Relaxed structures from a DFT study of In on Al's site near the interface of amorphous Al2O3 on amorphous InGa3Zn2O8

They can include metastable forms and reference structures, such as a clean host or a free molecule. Learned potentials proposed many of the starting structures, and made any amorphous part.

A periodic cell (Al51Ga30In11O158Zn20, charge -1, net moment 1 μB), relaxed in HSE06:
270
Lattice="11 0 0 0 11 0 0 0 25.3497" pbc="T T T"
Ga 8.378 4.033 0.228
O 7.866 9.359 0.22
O 0.323 9.976 0.282
In 2.502 3.892 0.358
Zn 7.5 0.29 0.727
Zn 3.571 0.724 0.689
O 5.635 7.145 0.667
Ga 5.524 5.216 0.951
Ga 3.431 7.323 0.985
Ga 9.594 9.143 0.955
O 3.671 5.457 1.105
O 8.96 5.581 1.113
O 5.757 3.176 1.177
O 1.532 7.776 1.206
In 0.003 6.257 1.324
O 8.93 2.924 1.577
Zn 10.887 2.953 1.613
O 0.305 1.072 1.713
O 2.943 2.341 1.672
O 3.292 10.153 1.741
Zn 1.446 9.75 1.903
O 8.969 10.588 2.129
O 6.254 0.365 2.214
O 0.657 4.516 2.398
O 9.867 7.86 2.371
Ga 6.037 2.12 2.618
O 3.95 7.83 2.725
O 5.977 5.509 2.778
Zn 8.319 6.453 2.774
Ga 10.277 0.445 3.123
O 7.23 8.029 3.065
Zn 8.704 3.686 3.302
Ga 5.615 7.287 3.311
Ga 2.808 2.065 3.459
Ga 3.861 9.923 3.451
In 7.281 10.026 3.49
O 0.369 9.908 3.591
O 4.639 2.569 3.85
O 7.273 2.479 3.926
Zn 4.752 4.601 3.915
O 0.941 6.776 3.867
Ga 10.72 8.143 3.989
O 2.87 0.397 4.125
Ga 1.238 4.854 4.102
O 9.975 1.905 4.256
O 8.684 5.278 4.299
Zn 2.802 7.166 4.261
O 5.416 9.775 4.398
O 1.747 2.989 4.589
O 3.081 5.249 4.659
O 8.637 10.708 4.932
O 2.954 8.945 4.983
O 5.133 7.227 5.13
Zn 1.61 10.381 5.119
Ga 8.286 1.548 5.203
Ga 5.449 2.476 5.566
O 5.88 4.278 5.617
O 10.045 8.061 5.66
O 0.505 4.734 5.835
Zn 10.679 2.941 5.873
Ga 4.601 8.856 5.953
O 6.618 1.167 6.083
In 7.793 5.006 6.199
Zn 4.794 5.881 6.412
O 8.725 2.89 6.486
In 2.42 3.886 6.537
Zn 10.733 6.364 6.611
O 4.019 2.448 6.74
In 9.107 9.61 6.705
O 0.61 10.32 6.712
O 4.518 10.448 6.98
O 7.084 9.19 7.213
Ga 6.292 10.832 7.349
O 0.935 2.5 7.444
O 9.164 5.76 7.474
O 1.306 7.085 7.511
O 6.308 6.02 7.643
Zn 1.516 0.65 7.748
O 3.626 5.104 7.74
O 4.221 8.047 7.746
Ga 0.854 8.785 7.801
O 8.859 0.29 8.063
Ga 4.432 1.923 8.447
In 8.023 2.232 8.469
O 10.109 8.916 8.507
O 6.114 1.162 8.684
Zn 2.879 6.724 8.691
Ga 3.861 9.779 8.653
In 6.184 7.831 8.76
O 3.139 0.734 8.888
Ga 5.439 4.84 8.934
O 2.055 9.487 8.953
O 7.11 4.002 9.088
Ga 0.356 2.746 9.222
Zn 8.772 5.133 9.232
O 9.633 3.225 9.521
O 5.464 9.683 9.629
O 0.254 0.882 9.711
O 4.487 3.3 9.652
O 1.613 3.96 9.826
Ga 9.6 10.924 9.762
O 4.858 6.314 9.947
Ga 9.497 7.923 9.926
O 7.778 7.327 9.977
Zn 1.914 0.036 10.356
O 10.069 6.248 10.361
Zn 6.299 0.223 10.544
O 8.212 0.984 10.558
O 2.145 6.92 10.651
Ga 3.079 3.351 10.819
O 9.796 9.475 11.011
In 0.751 5.421 11.144
O 2.974 9.819 11.368
O 2.456 1.765 11.543
In 9.134 2.571 11.635
Zn 7.831 6.303 11.726
Ga 4.417 6.379 11.738
Ga 2.202 8.295 11.909
O 10.984 3.52 11.96
O 3.55 4.676 12.031
O 5.33 1.011 12.051
O 8.233 4.449 12.136
O 6.067 6.907 12.394
Zn 3.675 0.18 12.528
O 10.303 1.095 12.832
Ga 1.084 1.554 12.812
Ga 9.858 9.082 12.847
O 3.499 7.469 12.984
O 8.506 7.82 12.979
O 0.639 8.313 13.008
O 0.623 5.628 13.27
Ga 6.205 1.848 13.382
O 1.968 0.081 13.53
Ga 6.742 8.237 13.512
O 8.04 2.102 13.618
O 6.01 3.657 13.639
Al 0.063 4.034 13.662
Zn 4.143 4.135 13.743
Al 7.833 4.074 13.807
O 6.601 10.029 13.769
O 1.306 2.859 14.066
Al 0.723 7.032 14.266
O 9.735 10.012 14.433
Ga 9.466 0.932 14.568
O 9.563 4.004 14.58
O 7.511 5.606 14.745
Al 3.754 7.493 14.812
O 4.232 5.703 14.998
O 5.545 1.348 15.093
O 5.795 7.615 15.074
O 3.391 9.292 15.079
Al 2.034 10.467 15.149
O 2.112 6.771 15.26
O 10.357 7.268 15.317
Al 6.513 10.838 15.298
O 3.344 3.414 15.477
Al 5.904 5.797 15.584
Al 8.787 6.489 15.689
Al 1.514 2.509 15.831
O 8.097 0.37 15.909
O 10.579 1.884 15.865
Al 2.612 5.118 15.868
Al 9.994 8.979 15.924
O 2.35 0.952 16.031
O 0.712 9.646 16.049
Al 4.84 2.678 16.136
O 0.939 4.269 16.13
O 8.312 8.21 16.087
Al 9.877 3.535 16.362
O 5.871 4.113 16.406
O 5.779 9.804 16.492
Al 6.63 8.213 16.71
Al 4.117 9.353 16.71
O 9.011 5.149 16.847
O 8.174 2.854 17.003
O 4.109 7.645 16.987
O 6.738 6.374 17.146
Al 7.357 4.412 17.305
Al 8.075 1.18 17.489
O 4.444 1.925 17.642
O 2.78 5.299 17.607
O 2.963 10.189 17.617
O 1.704 2.502 17.8
Al 1.215 9.604 17.778
Al 2.816 1.008 17.9
O 10.495 3.368 18.131
Al 2.968 6.976 18.15
O 10.304 9.094 18.131
Al 1.316 4.333 18.183
O 1.517 7.963 18.271
O 6.654 0.585 18.353
O 6.901 8.536 18.439
O 9.485 0.789 18.486
Al 0.087 1.747 18.535
O 1.006 0.173 18.614
O 0.306 5.76 18.551
Al 7.288 6.853 18.927
O 7.38 4.748 19.047
Al 10.861 7.422 18.997
In 9.501 4.916 19.102
Al 5.245 1.513 19.2
O 9.03 6.965 19.162
Al 6.47 10.026 19.406
Al 9.569 10.224 19.353
O 3.526 0.898 19.641
O 4.804 9.329 19.635
O 3.568 6.805 19.778
O 1.961 4.256 20.022
O 6.038 6.441 20.12
O 6.037 2.849 20.167
O 8.069 10.054 20.225
O 0.578 1.891 20.269
Al 1.082 0.137 20.5
Al 6.148 4.674 20.513
O 5.794 0.399 20.627
Al 4.988 7.826 20.644
O 2.196 9.734 20.608
O 0.292 7.424 20.727
Al 3.882 10.441 20.682
Al 3.026 5.484 20.779
O 10.539 10.307 20.791
O 9.882 4.626 21.048
Al 1.447 3.045 21.225
O 4.44 4.565 21.353
Al 6.602 1.736 21.497
Al 1.841 8.146 21.556
O 6.352 8.577 21.573
Al 0.252 5.798 21.713
O 2.004 6.29 21.95
O 3.705 8.248 21.891
Al 7.721 9.517 21.883
O 8.292 2.211 21.992
O 7.221 4.815 22.027
O 2.832 2.387 22.171
Al 8.77 3.95 22.208
O 1.103 0.387 22.29
O 0.773 4.05 22.471
O 4.007 10.91 22.494
Al 4.22 3.363 22.641
Al 10.732 10.164 22.608
O 9.209 9.029 22.724
O 7.169 0.023 22.854
O 5.705 2.424 22.853
Al 2.581 0.824 23.033
O 10.247 6.09 23.108
O 0.921 8.831 23.06
Al 6.653 5.763 23.433
O 5.086 6.377 23.368
Al 8.471 1.218 23.493
Al 4.292 7.889 23.485
Al 5.446 10.759 23.545
Al 9.405 7.488 23.628
O 10.023 0.455 23.865
O 9.291 3.813 23.919
Al 0.053 4.208 24.04
O 7.698 7.092 23.992
O 5.477 9.102 24.14
O 4.101 3.469 24.393
O 2.97 8.024 24.64
O 2.15 0.673 24.692
Al 5.76 2.558 24.767
O 6.7 4.586 24.819
Al 1.14 8.437 24.815
O 5.155 0.834 24.905
O 7.559 1.846 24.855
O 0.499 2.715 25.029
O 0.999 5.239 25.103
O 10.343 7.814 25.085
Al 6.687 8.165 25.051
Al 0.435 0.844 25.207

A periodic cell (Al103Ga60In21O316Zn40), relaxed in HSE06:
540
Lattice="11 11 0 -11 11 0 0 0 25.3497" pbc="T T T"
Ga -2.626 3.965 0.223
O -3.147 9.357 0.219
O 7.87 9.357 0.244
Ga -2.631 14.995 0.234
O 0.276 9.936 0.256
In 2.523 14.879 0.333
O 0.313 20.94 0.319
In 2.513 3.907 0.414
O -5.388 7.165 0.697
O 5.653 7.175 0.72
Zn -3.504 11.29 0.726
Zn 7.499 11.29 0.689
Zn -7.433 11.702 0.693
Zn 3.588 11.709 0.665
Ga -1.418 9.107 0.914
Ga 5.535 16.218 0.948
Ga 3.411 7.342 0.986
Ga -5.468 16.239 0.951
Ga 3.447 18.308 0.987
Ga -1.411 20.119 0.976
O -2.055 5.522 1.139
O 3.675 5.481 1.112
O 3.681 16.438 1.117
O -2.051 16.54 1.143
In -0.028 6.21 1.23
O 1.497 7.739 1.172
O -5.234 14.18 1.196
O 5.782 14.176 1.187
O 1.539 18.749 1.22
In -0.008 17.237 1.321
O -2.038 2.891 1.607
O -2.058 13.889 1.587
Zn -0.095 13.944 1.593
Zn -0.091 2.907 1.668
O 3.273 10.15 1.734
O 0.307 12.049 1.687
O -8.041 13.324 1.687
O 2.947 13.329 1.663
O 0.334 1.031 1.759
O -7.709 10.149 1.774
Zn -9.546 9.7 1.928
Zn 1.428 9.739 1.863
O -2.036 10.557 2.136
O 8.975 10.563 2.161
O -4.737 11.36 2.226
O 6.269 11.355 2.199
O 0.737 4.508 2.34
O -1.128 7.824 2.319
O 0.622 15.508 2.429
O -1.132 18.829 2.392
Ga -4.954 13.114 2.626
Ga 6.038 13.102 2.613
O -7.056 7.816 2.746
O 3.923 7.838 2.734
O -5.015 5.506 2.784
Zn -2.688 6.436 2.77
O -5.027 16.511 2.788
Zn -2.693 17.43 2.792
O -3.76 8.012 3.096
O 7.238 8.01 3.125
Ga -0.721 11.431 3.093
Ga 10.288 11.408 3.149
Zn -2.345 3.694 3.287
Ga -5.385 7.282 3.32
Ga 5.601 7.294 3.293
Zn -2.294 14.678 3.293
Ga 3.838 9.91 3.446
Ga 2.808 13.052 3.449
Ga -7.135 9.912 3.478
In -3.714 10.012 3.489
In 7.277 10.017 3.481
Ga -8.18 13.039 3.468
O 0.361 9.883 3.565
O 0.376 20.872 3.622
O 4.641 13.555 3.849
O 0.944 6.759 3.886
Ga -0.288 8.118 3.948
O -3.721 13.465 3.946
O 7.265 13.454 3.943
O -6.352 13.56 3.865
Zn -6.237 15.59 3.92
Zn 4.752 15.589 3.901
O 0.947 17.762 3.921
Ga -0.286 19.116 4.01
Ga 1.251 4.846 4.078
O 2.849 11.387 4.122
Ga 1.237 15.844 4.115
O -8.118 11.386 4.168
O -1.009 1.853 4.298
O -2.322 5.261 4.31
Zn 2.802 7.158 4.287
O -1.011 12.854 4.271
O -2.316 16.247 4.321
Zn 2.81 18.154 4.279
O -5.574 9.765 4.415
O 5.401 9.779 4.387
O 1.749 2.979 4.579
O 1.752 13.973 4.593
O 3.088 5.229 4.665
O 3.09 16.226 4.672
O -8.039 8.932 5.011
O 2.936 8.946 4.997
O -2.394 10.686 4.967
O 8.609 10.683 4.961
O -5.865 7.218 5.146
O 5.1 7.23 5.122
Zn -9.387 10.36 5.138
Zn 1.578 10.368 5.099
Ga -2.705 12.528 5.215
Ga 8.294 12.528 5.215
O -0.972 8.047 5.621
Ga -5.537 13.468 5.572
Ga 5.468 13.467 5.554
O -5.108 15.27 5.633
O 5.888 15.271 5.617
O -0.96 19.045 5.682
O 0.509 4.718 5.816
Zn -0.318 2.933 5.874
Ga 4.588 8.861 5.948
Zn -0.301 13.912 5.866
O 0.517 15.708 5.857
Ga -6.391 8.846 5.972
O -4.371 12.173 6.123
O 6.629 12.169 6.115
In -3.214 4.994 6.209
In -3.203 15.979 6.22
Zn 4.795 5.885 6.409
Zn 4.786 16.866 6.416
O -2.268 2.874 6.498
In 2.425 3.878 6.518
O -2.245 13.854 6.505
In 2.433 14.866 6.531
Zn -0.271 6.357 6.574
Zn -0.258 17.345 6.624
In -1.895 9.583 6.71
In 9.106 9.594 6.719
O 0.574 10.309 6.692
O -6.971 13.45 6.744
O 4.042 13.45 6.737
O 0.596 21.315 6.721
O -6.476 10.441 6.994
O 4.526 10.444 6.98
O -3.917 9.182 7.236
O 7.091 9.188 7.238
Ga -4.706 10.824 7.372
Ga 6.292 10.823 7.367
O 0.945 2.495 7.452
O -1.828 5.741 7.463
O 1.319 7.073 7.466
O 0.954 13.473 7.453
O -1.829 16.734 7.481
O 1.307 18.084 7.517
O -4.701 17.028 7.646
O 3.621 5.098 7.729
O -4.704 6.014 7.654
O 3.613 16.096 7.742
O -6.784 8.044 7.774
O 4.214 8.05 7.761
Ga 0.849 8.763 7.769
Zn -9.501 11.63 7.782
Zn 1.501 11.604 7.763
Ga 0.852 19.779 7.809
O -2.14 11.261 8.1
O 8.869 11.281 8.078
Ga 4.439 12.923 8.445
O -0.892 8.843 8.463
Ga -6.564 12.925 8.451
In -2.964 13.214 8.491
In 8.032 13.22 8.478
O -0.891 19.904 8.514
Zn 2.869 6.713 8.684
Ga -7.142 9.779 8.667
Ga 3.858 9.781 8.655
O -4.885 12.163 8.701
O 6.12 12.164 8.695
Zn 2.864 17.704 8.716
In -4.831 7.825 8.78
In 6.174 7.83 8.773
O -8.954 9.515 8.947
O 2.033 9.526 8.899
O -7.857 11.743 8.895
O 3.15 11.733 8.875
Ga -5.564 15.839 8.928
Ga 5.439 15.837 8.945
O -3.887 14.995 9.029
O -3.886 3.993 9.066
Ga 0.361 2.75 9.229
Zn -2.227 5.13 9.23
Ga 0.366 13.742 9.221
Zn -2.224 16.128 9.248
O -1.363 3.219 9.523
O -1.353 14.222 9.54
O -5.533 9.693 9.637
O 5.472 9.697 9.621
O 4.482 14.302 9.646
O 0.262 0.881 9.705
O 0.253 11.88 9.712
O -6.514 14.305 9.652
O 1.612 3.96 9.836
Ga 9.608 10.928 9.776
Ga -1.411 10.956 9.808
Ga -1.51 7.915 9.913
O 1.599 14.956 9.851
Ga -1.502 18.919 9.939
O -6.142 6.302 9.966
O 4.856 6.302 9.953
O -3.226 7.313 9.972
O -3.22 18.321 9.969
O -0.939 6.242 10.356
Zn 1.927 11.042 10.352
Zn -9.065 11.059 10.383
O -0.933 17.243 10.37
O 2.11 6.927 10.623
Zn -4.711 11.24 10.563
Zn 6.297 11.235 10.557
O -2.79 12.024 10.571
O 8.222 11.995 10.559
O 2.113 17.903 10.652
Ga 3.08 3.351 10.83
Ga 3.078 14.348 10.827
O -1.212 9.477 10.985
O -1.211 20.482 11.009
In 0.74 5.423 11.158
In 0.724 16.396 11.203
O 2.991 9.797 11.324
O -8.027 9.806 11.37
O 2.452 12.742 11.5
O -8.552 12.765 11.548
In -1.862 2.576 11.661
Zn -3.158 6.308 11.744
In -1.832 13.601 11.681
Zn -3.167 17.314 11.738
Ga 4.432 6.366 11.751
Ga 4.437 17.365 11.767
Ga 2.2 8.289 11.898
Ga 2.203 19.276 11.909
O -0.03 3.543 11.972
O 3.554 4.671 12.04
O 3.572 15.659 12.039
O -2.782 4.449 12.15
O -5.675 12.004 12.072
O 5.329 12.021 12.057
O -0.003 14.536 12.069
O -2.802 15.452 12.114
O -4.92 6.902 12.417
O 6.071 6.923 12.391
Zn 3.678 11.161 12.513
Zn -7.302 11.13 12.567
O -0.68 1.1 12.844
Ga 1.105 1.544 12.848
Ga -1.141 9.1 12.841
O -0.704 12.05 12.795
Ga 1.071 12.532 12.774
Ga -1.139 20.092 12.855
O 3.49 7.459 12.972
O -2.496 7.844 12.959
O 0.631 8.316 12.989
O 3.508 18.468 12.989
O -2.496 18.835 12.969
O 0.636 19.321 12.998
O 0.619 5.638 13.274
O 0.675 16.642 13.297
Ga -4.799 12.848 13.407
Ga 6.206 12.851 13.4
Ga -4.252 8.235 13.543
Ga 6.742 8.246 13.525
O 1.967 11.044 13.487
O -9.004 11.077 13.556
O -2.959 13.098 13.611
O 8.047 13.101 13.609
O -4.996 14.658 13.642
Al 0.059 4.046 13.684
O 6.014 14.659 13.683
Al -3.162 4.082 13.835
Zn 4.134 4.133 13.767
O -4.425 10.027 13.794
O 6.595 10.04 13.768
Al -3.168 15.087 13.801
Al 0.178 15.052 13.843
Zn 4.143 15.13 13.765
O 1.405 13.78 14.018
O 1.298 2.865 14.079
Al 0.711 7.046 14.268
Al 0.732 18.058 14.278
O -1.273 10.018 14.432
O 9.735 10.021 14.436
O -1.442 4.017 14.6
Ga -1.543 11.934 14.56
Ga 9.468 11.943 14.587
O -1.455 15.009 14.565
O -3.499 16.614 14.745
O -3.476 5.604 14.791
Al -7.231 7.505 14.833
Al 3.746 7.489 14.808
O 4.22 5.705 15.006
O 4.233 16.706 15.011
O -5.2 7.612 15.102
O 5.785 7.617 15.072
O -7.584 9.307 15.102
O 3.389 9.288 15.069
Al 2.034 10.468 15.121
O -5.473 12.35 15.114
O 5.553 12.357 15.108
Al -8.95 10.472 15.187
O 2.102 6.775 15.256
O -0.648 7.281 15.327
Al -4.506 10.836 15.326
Al 6.516 10.842 15.305
O 2.121 17.813 15.275
O -0.648 18.28 15.315
O 3.317 3.429 15.499
O 3.352 14.424 15.501
Al -5.093 5.793 15.625
Al -5.106 16.798 15.59
Al -2.209 6.496 15.743
Al -2.217 17.495 15.685
O -0.421 12.896 15.831
Al 1.558 13.509 15.792
O 0.885 15.289 15.833
Al 2.579 16.132 15.839
O -0.427 1.902 15.896
Al 1.477 2.517 15.853
Al 2.578 5.123 15.885
Al -1.009 8.995 15.934
O -2.916 11.383 15.911
O 8.102 11.372 15.909
Al -1.014 19.987 15.933
O 0.718 9.658 16.031
O 2.362 11.94 16.022
O 0.887 4.279 16.129
O -2.689 8.224 16.095
O -8.674 11.972 16.054
O -2.699 19.213 16.082
O 0.708 20.646 16.052
Al -6.19 13.681 16.16
Al 4.862 13.7 16.155
Al -1.138 14.544 16.339
Al -1.109 3.568 16.397
O -5.142 15.111 16.414
O -5.219 9.799 16.534
O 5.778 9.804 16.489
O 5.881 15.132 16.476
Al -4.356 8.215 16.744
Al 6.624 8.214 16.715
Al 4.116 9.355 16.699
Al -6.884 9.349 16.755
O -1.938 5.178 16.925
O -1.992 16.161 16.851
O -2.827 2.865 16.953
O -6.9 7.635 17.005
O 4.109 7.647 16.99
O -2.822 13.871 17.012
O -4.231 6.376 17.168
O -4.273 17.375 17.151
Al -3.655 15.425 17.311
Al -3.597 4.415 17.356
Al -2.938 12.197 17.488
Al 8.071 12.204 17.478
O 2.722 5.311 17.624
O -8.064 10.195 17.62
O 2.981 10.191 17.63
O 4.449 12.937 17.647
O 2.698 16.29 17.582
O -6.603 12.935 17.664
O 1.716 13.55 17.746
O 1.633 2.53 17.816
Al 1.228 9.619 17.757
Al 1.189 20.611 17.791
Al -8.242 12.019 17.926
Al 2.831 12.019 17.888
O -0.706 9.123 18.102
O -0.466 14.401 18.094
Al 2.937 17.965 18.146
O -0.71 20.103 18.134
O -0.604 3.463 18.222
Al 1.262 4.346 18.229
Al 2.964 6.984 18.15
O 1.501 7.96 18.222
O 6.65 11.599 18.335
Al 1.356 15.32 18.333
O 1.493 18.962 18.281
O 6.889 8.543 18.443
O -4.36 11.609 18.355
O -4.055 8.527 18.471
O -1.509 11.817 18.468
O 9.46 11.807 18.495
Al 0.091 12.761 18.5
Al 0.02 1.805 18.562
O 0.216 5.743 18.569
O -10.021 11.199 18.605
O 1.023 11.199 18.584
O 0.327 16.741 18.643
Al -3.644 6.824 18.929
Al -0.146 7.442 18.942
Al -3.72 17.862 18.934
Al -1.428 5.063 18.951
Al -0.151 18.424 19.021
O -3.381 4.781 19.074
O -1.902 6.871 19.076
O -3.636 15.757 19.057
In -1.512 15.907 19.098
Al -5.786 12.52 19.209
Al 5.266 12.551 19.205
O -1.973 17.96 19.155
Al -1.431 10.253 19.337
Al -4.53 10.032 19.404
Al 6.475 10.058 19.395
Al 9.558 10.239 19.355
O -6.205 9.337 19.602
O 3.531 11.934 19.642
O 4.823 9.356 19.674
O -7.511 11.902 19.665
O 3.54 6.819 19.788
O 3.588 17.78 19.757
O 1.942 4.259 20.037
O -4.931 6.423 20.082
O 6.03 6.463 20.139
O 6.099 13.9 20.124
O 2.036 15.228 20.061
O 8.061 10.042 20.227
O -2.926 10.1 20.218
O 0.602 12.92 20.235
O -5.006 13.866 20.182
O 0.553 1.885 20.273
Al -9.928 11.142 20.49
Al 1.098 11.159 20.479
Al -4.875 15.69 20.528
Al 6.266 15.689 20.517
Al -5.997 7.82 20.597
O -8.822 9.727 20.6
O 2.215 9.758 20.604
O -5.223 11.403 20.625
O 5.83 11.463 20.629
O -1.124 4.72 20.677
O 0.287 7.514 20.663
Al 4.987 7.848 20.671
Al -7.135 10.429 20.679
Al 3.893 10.489 20.676
Al 2.991 5.497 20.793
O -0.451 10.34 20.766
Al 3.082 16.485 20.811
O 0.272 18.438 20.753
O -0.472 21.31 20.793
O -1.134 15.634 21.052
Al 1.381 3.055 21.222
Al 1.47 14.025 21.254
O 4.414 4.601 21.39
O 4.499 15.575 21.373
Al 0.128 5.845 21.52
Al 1.826 8.153 21.53
O -4.641 8.587 21.524
Al -4.429 12.748 21.502
Al 6.699 12.81 21.477
O 6.332 8.6 21.644
Al 1.831 19.151 21.557
Al 0.251 16.8 21.711
O 1.877 6.251 21.922
O -7.284 8.249 21.864
O 3.673 8.191 21.907
Al 7.724 9.542 21.9
Al -3.296 9.552 21.866
O 2.009 17.293 21.937
O -3.706 4.868 22.029
O -2.736 13.223 21.992
O 8.37 13.335 21.984
O -3.797 15.825 22.04
Al -2.019 4.208 22.148
O 2.857 13.383 22.194
O -8.249 13.458 22.244
Al -2.247 14.957 22.21
O -9.903 11.387 22.282
O 1.105 11.416 22.274
O 0.483 3.981 22.391
O -7.01 10.937 22.488
O 4.023 10.904 22.491
O 0.774 15.05 22.466
Al -0.274 10.181 22.579
Al 4.259 14.358 22.633
Al -0.273 21.169 22.611
O -1.809 9.063 22.702
Al -6.808 14.387 22.669
O -1.789 20.028 22.736
O -1.116 6.052 22.767
O 5.749 13.435 22.841
O -3.853 11.04 22.856
O 7.224 11.08 22.851
O -5.329 13.43 22.865
O 0.91 8.838 23.029
Al -8.441 11.836 23.039
Al 2.592 11.809 23.033
O -0.735 17.078 23.127
O 0.919 19.832 23.074
Al -4.34 5.761 23.429
O -5.911 6.383 23.391
O 5.091 6.406 23.449
Al -1.669 7.484 23.541
Al -6.72 7.888 23.469
Al 4.303 7.928 23.499
Al -5.576 10.775 23.544
Al 5.492 10.792 23.516
Al -2.541 12.231 23.488
Al 8.538 12.341 23.47
Al -4.347 16.773 23.451
Al -1.588 18.483 23.631
O -0.982 11.467 23.851
O 10.04 11.469 23.888
O -1.716 14.807 23.922
O -1.676 3.799 23.951
O -3.342 7.115 24.013
Al 0.046 15.22 24.032
O -3.292 18.091 24.011
Al 0.089 3.987 24.067
O -5.545 9.113 24.126
O 5.485 9.14 24.161
O -6.906 14.48 24.427
O 4.127 14.465 24.389
O 2.966 8.052 24.644
O 2.966 19.007 24.642
O -8.845 11.595 24.698
O 2.143 11.635 24.689
O -4.3 4.588 24.825
Al 1.123 8.419 24.775
Al -5.254 13.565 24.782
Al 5.787 13.579 24.758
O -4.304 15.588 24.834
Al 1.142 19.417 24.823
O -5.844 11.836 24.922
O 5.186 11.85 24.897
O -3.444 12.859 24.862
O 7.593 12.893 24.867
O 0.97 5.172 25.009
O -0.661 7.733 24.981
O 0.505 13.71 25.015
O 0.555 2.618 25.081
Al -4.349 8.177 25.052
Al 6.686 8.173 25.054
O 1.004 16.222 25.117
O -0.658 18.791 25.102
Al 0.449 0.773 25.241
Al 0.423 11.838 25.179
